Calculated properties

Task: estimate the r2SCAN+rVV10 result for fcc Cu(111) deposited on antiperovskite Na3OCl(100), fit 3 (remark: this method failed a lab check: work of separation).
Answer: work of separation 1.01 J/m²

Q: What does r2SCAN+rVV10 give for tetragonal Ta2B(001) deposited on cubic TiN(100)?
A: The work of separation is 3.77 J/m², the shortest distance across is 2.19 Å and the contact potential is 2.05 eV.

Task: estimate the r2SCAN+rVV10 result for TaN(11−20) (ε-TaN structure) covered by Ag(111).
Answer: work of separation 1.26 J/m², work of adhesion (at most twice the metal's surface energy) 1.26 J/m², contact angle 89.2 degrees and spacing 2.23 Å

Task: estimate the r2SCAN+rVV10 with HSE06 band edges result for the tetragonal Ca4As2O(101)/rhombohedral RbHoS2(0001) interface (remark: 4f levels left out).
Answer: valence offset (film less substrate) 1.80 eV and conduction offset (film less substrate) 0.507 eV

Q: What does r2SCAN+rVV10 with HSE06 band edges give for the cubic Gd2O3(110)/rock-salt KF(100) interface (remark: 4f levels left out)?
A: The valence offset (film less substrate) is 3.17 eV and the conduction offset (film less substrate) is 0.160 eV.

Q: What does r2SCAN+rVV10 give for cubic VN(100) deposited on trigonal BaMg2Bi2(0001) (remark: this method failed a lab check: work of separation)?
A: The work of separation is 0.933 J/m².

Task: estimate the r2SCAN with HSE06 band edges result for La on AlGaSb2(110) (remark: this method failed a lab check: a barrier's change between two contacts on one III–V crystal; this method failed a lab check: a barrier's change between two nitrides or other such compounds on Si or Ge).
Answer: electron barrier 0.136 eV and hole barrier 0.712 eV

Task: estimate the r2SCAN+rVV10 result for cubic TiN(100) deposited on trigonal CdAs2O6(10-10) (remark: this method failed a lab check: work of separation).
Answer: work of separation 2.82 J/m²

Task: estimate the r2SCAN+rVV10 result for orthorhombic Mo2C(101) deposited on trigonal Te(10-10) (remark: this method failed a lab check: work of separation).
Answer: work of separation 2.88 J/m²

Task: estimate the r2SCAN+rVV10 with HSE06 band edges result for the cubic CaO(100)/trigonal TiS2(0001) interface.
Answer: valence offset (film less substrate) -0.703 eV and conduction offset (film less substrate) 3.99 eV

Q: What does r2SCAN+rVV10 with HSE06 band edges give for the cubic CeO2(110)/cubic ZnSe(110) interface?
A: The valence offset (film less substrate) is -2.14 eV and the conduction offset (film less substrate) is -1.01 eV.

Q: What does r2SCAN+rVV10 give for rutile RuO2(100) deposited on C15 ZrW2(110)?
A: The work of separation is 5.81 J/m², the shortest distance across is 1.93 Å and the contact potential is 2.06 eV.

Q: What does r2SCAN+rVV10 give for orthorhombic Ir3Si4(100) deposited on fcc Cu(111), fit 2?
A: The work of separation is 3.18 J/m², the shortest distance across is 2.22 Å and the contact potential is -0.0540 eV.

Task: estimate the r2SCAN+rVV10 result for the monolayer PtSe2/Ni(111) interface.
Answer: unrelaxed work of separation 1.66 J/m², spacing 2.13 Å, work function of the contact 4.98 eV and change of vacuum level on adding the sheet 0.0604 eV

Q: What does r2SCAN+rVV10 give for tetragonal Sn(100) deposited on orthorhombic Si2N2O(100)?
A: The shortest distance across is 2.06 Å.

Q: What does r2SCAN+rVV10 give for R-3m Sb(01-15) on I41/amd Mo2N(001)?
A: The work of separation is 1.97 J/m², the shortest distance across is 2.75 Å and the contact potential is 0.421 eV.

Q: What does HSE06+SOC give for GaSb/Hg0.4375Mg0.5625Se on ZnTe(110) (remark: this method failed a lab check: barrier for electrons)?
A: The electron barrier from the first layer into the second is -0.666 eV.

Q: What does r2SCAN with hybrid band edges give for amorphous Y0.9In0.1O1.5 on 4H-SiC (remark: a learned potential made the glass)?
A: The hole barrier is 2.07 eV.

Task: estimate the r2SCAN+rVV10 with HSE06 band edges result for Fd-3m Ge(100) on P63/mmc LiO(10-12), fit 2.
Answer: valence offset (film less substrate) 1.46 eV and conduction offset (film less substrate) -2.24 eV

Q: What does r2SCAN+rVV10 give for Pnma Cr3C2(001) on Fm-3m NiSi2(110)?
A: The work of separation is 3.64 J/m², the shortest distance across is 2.28 Å and the contact potential is 0.0874 eV.

Q: What does r2SCAN+rVV10 give for the monolayer ZrS3/Hf(10-10) interface (remark: the sheet didn't stay whole)?
A: The unrelaxed work of separation is 8.04 J/m², the spacing is 1.33 Å, the work function of the contact is 3.98 eV and the change of vacuum level on adding the sheet is 0.545 eV.

Task: estimate the r2SCAN+rVV10 with HSE06 band edges result for the orthorhombic Zn2SnO4(001) [spinel (100)]/tetragonal InGaP2(100) [zincblende (110)] interface.
Answer: valence offset (film less substrate) -1.93 eV and conduction offset (film less substrate) -0.895 eV

Q: What does r2SCAN+rVV10 give for tetragonal Cu2WS4(001) deposited on cubic GaAs(110), fit 2?
A: The work of separation is 0.275 J/m², the shortest distance across is 2.96 Å and the interface dipole is -0.239 eV.

Q: What does r2SCAN+rVV10 give for Pm-3m YZn(111) on Fm-3m Cu(111)?
A: The work of separation is 2.90 J/m², the shortest distance across is 2.44 Å and the contact potential is -1.16 eV.

Q: What does r2SCAN+rVV10 with HSE06 band edges give for a fcc Pd(100) contact to rhombohedral Ga3PO7(11-20) (remark: this method failed a lab check: a barrier's change between two metals on one substrate)?
A: The electron barrier is 2.29 eV and the hole barrier is 3.18 eV.

Q: What does r2SCAN+rVV10 give for cubic ZrN(100) deposited on hexagonal VP(10-10)?
A: The work of separation is 2.25 J/m², the shortest distance across is 2.62 Å and the contact potential is -2.80 eV.

Q: What does r2SCAN+rVV10 with HSE06 band edges give for Sb2O3(100) (valentinite structure) covered by Pt(111)?
A: The electron barrier is 1.72 eV.

Task: estimate the r²SCAN result for CsOCN (Ima2).
Answer: calculated least direct gap 5.09 eV

Task: estimate the r2SCAN+rVV10 result for Cu(001) on N-ended TaN(0001) (tungsten carbide structure).
Answer: work of separation 3.18 J/m², work of adhesion (at most twice the metal's surface energy) 3.18 J/m², contact angle 54.9 degrees and spacing 1.68 Å

Q: What does r2SCAN+rVV10 with HSE06 band edges give for SiO2(001) (α-cristobalite structure) covered by Ir(111)?
A: The electron barrier is 3.98 eV.

Q: What does a dielectric-dependent hybrid+SOC give for the junction between β-Al0.25In0.25Ga1.5O3 and β-Al0.5Ga1.5O3 (substrate: β-Al0.25In0.25Ga1.5O3(−201)) (remark: this method failed a lab check: barrier for holes)?
A: The hole barrier from the first layer into the second is 0.0536 eV.

Q: What does r2SCAN+rVV10 give for monoclinic Bi2Se3O10(100) deposited on cubic BeS(100)?
A: The work of separation is 0.811 J/m², the shortest distance across is 1.54 Å and the interface dipole is 0.409 eV.